Calculated properties

Crystal; Symmetry; Case; Functional; Result
ZnCdBeSe3; Imm2, #44; ε = -3.6% along [010], all other strain components zero; HSE; "average nearest-neighbor distance 2.369 Å; shortest bond length from Be to its first coordination sphere 2.253 Å; largest Be–ligand distance in the first coordination shell 2.279 Å"
Al4Co5Ti; P4/mmm, #123; ε = +3% along [110], all other strain components zero; GGA-PBEsol; "average nearest-neighbor distance 2.463 Å; shortest bond length from Al to its first coordination sphere 2.455 Å; largest Al–ligand distance in the first coordination shell 2.920 Å"
TiMoMn4; F-43m; +1.6% biaxial strain in the (001) plane, other dimensions held; r²SCAN; "average nearest-neighbor distance 2.484 Å; shortest bond length from Mo to its first coordination sphere 2.771 Å; largest Mo–ligand distance in the first coordination shell 2.911 Å"
Ta2C; Pnma; on the lattice of Mo2C; GGA-PBEsol; "average nearest-neighbor distance 2.097 Å; avg. NN distance at the Ta site (3 neighbors) 2.108 Å"
α-NbO2; I41/a; +3.6% shear strain between [001] and [110]; HSE; "average nearest-neighbor distance 1.946 Å; shortest bond length from Nb to its first coordination sphere 1.909 Å; largest Nb–ligand distance in the first coordination shell 2.186 Å"
Cu2ScHfSi2; P2_1/m, #11; biaxially strained by +2.4% in the (100) plane, cell otherwise fixed; r²SCAN; "average nearest-neighbor distance 2.545 Å; shortest bond length from Cu to its first coordination sphere 2.413 Å; largest Cu–ligand distance in the first coordination shell 3.093 Å"
SnHfSe2Te2; Cm, #8; with the lattice vectors of HfTiSe2Te2; r²SCAN+D3(BJ); "average nearest-neighbor distance 2.713 Å; avg. NN distance at the Sn site (6 neighbors) 2.800 Å"
Al2Cu3La; P6/mmm, #191; with the lattice vectors of LaAg3Al2; r²SCAN; "average nearest-neighbor distance 2.799 Å; avg. NN distance at the Cu site (8 neighbors) 2.783 Å"
GaNi6Ti; P4/mmm, #123; with the lattice vectors of CoNi6Ga; r²SCAN; "average nearest-neighbor distance 2.479 Å; avg. NN distance at the Ti site (12 neighbors) 2.492 Å"
CaLiCl3; Cmc2_1, #36; [001]–[010] shear strain: +2.25%; HSE06+D3; "average nearest-neighbor distance 2.459 Å; shortest bond length from Cl to its first coordination sphere 2.349 Å; largest Cl–ligand distance in the first coordination shell 2.769 Å"
Sn3Co2; P-4c2, #116; biaxially strained by +2% in the (001) plane, cell otherwise fixed; GGA-PBEsol; "average nearest-neighbor distance 2.559 Å; shortest bond length from Co to its first coordination sphere 2.552 Å; largest Co–ligand distance in the first coordination shell 2.731 Å"
Al7P2As3Bi2; R3m, #160; biaxially strained by +1.6% in the (0001) plane, cell otherwise fixed; r²SCAN; "average nearest-neighbor distance 2.487 Å; shortest bond length from P to its first coordination sphere 2.379 Å; largest P–ligand distance in the first coordination shell 2.499 Å"
GaNiMg; I4mm, #107; with the lattice vectors of MgPdGa; GGA-PBEsol; "average nearest-neighbor distance 2.581 Å; avg. NN distance at the Ni site (14 neighbors) 2.905 Å"
Nb3Al; P4/mmm; +4.5% shear strain between [110] and [001]; r²SCAN; "average nearest-neighbor distance 2.776 Å; shortest bond length from Nb to its first coordination sphere 2.772 Å; largest Nb–ligand distance in the first coordination shell 3.394 Å"
FeMn3Y2Si4; P-4m2, #115; [001]–[110] shear strain: +4.5%; GGA-PBEsol; "average nearest-neighbor distance 2.431 Å; shortest bond length from Si to its first coordination sphere 2.288 Å; largest Si–ligand distance in the first coordination shell 2.473 Å"
La2WO6; Pmn21; -2.25% biaxial strain in the (001) plane, other dimensions held; r²SCAN; "average nearest-neighbor distance 2.006 Å; shortest bond length from O to its first coordination sphere 1.767 Å; largest O–ligand distance in the first coordination shell 2.602 Å"